[rVV10] C [R-3m, rhombohedral] (remark: without LO-TO splitting): top zone-centre optical mode = 1563 cm-1; vs measured: C (diamond, Fd-3m): highest zone-centre phonon 1332 cm⁻¹ (single crystal, T2g, Raman)
[PBEsol] Bh-ordered CoPt (remark: without LO-TO splitting): top zone-centre optical mode = 258 cm-1